First-principles data

HSE06 gives In5RuY in P4/mmm a density of states within about 0.2 eV of the Fermi level of 0.301 states/eV per atom, a shear modulus (Hill average) of 45.98 GPa, a Young's modulus (Hill average) of 115.8 GPa, an elastic constant C11 of 151.0 GPa, an elastic constant C12 of 36.27 GPa and an elastic constant C13 of 54.21 GPa.
LDA predicts that W4HfSc in F-43m has a density of states within about 0.2 eV of the Fermi level of 0.632 states/eV per atom.
PBEsol predicts that Ga2Pt4YCa in P-6m2 has a density of states within about 0.2 eV of the Fermi level of 0.447 states/eV per atom, a shear modulus (Hill average) of 41.93 GPa, a Young's modulus (Hill average) of 111.0 GPa, an elastic constant C11 of 187.4 GPa, an elastic constant C12 of 120.6 GPa and an elastic constant C13 of 62.71 GPa.
HSE06 predicts that ZnPt4 in I4/m has a density of states within about 0.2 eV of the Fermi level of 0.544 states/eV per atom, a shear modulus (Hill average) of 63.96 GPa, a Young's modulus (Hill average) of 175.7 GPa, an elastic constant C11 of 292.6 GPa, an elastic constant C12 of 196.7 GPa and an elastic constant C13 of 202.5 GPa.